First-principles data

Calculations on zirconium incorporated on the titanium sublattice (15-fold site) in hexagonal Nb3Si6Ti7 (space group P-62m, #189) (1/14 substitution) with PET-OMat-S (machine-learned potential) yield a ΔE_sub of -0.15 eV. With WC, we obtain for the (110) surface of zinc-blende AlAs (space group F-43m) (4.0 Å film) (remark: doubtful: it includes the strain energy of another functional's geometry) a γ_surf of 0.67 J m⁻².